According to r2SCAN, cubic Sc2RuIr in Fm-3m has a product of λ and the phonons' mean square energy in r2SCAN of 91 meV² and a logarithmic mean energy of the phonons that couple of 19.7 meV.
At the r2SCAN level, hexagonal ZrInH in P-6m2 shows a product of λ and the phonons' mean square energy in r2SCAN of 355 meV² and a logarithmic mean energy of the phonons that couple in r2SCAN of 15.4 meV.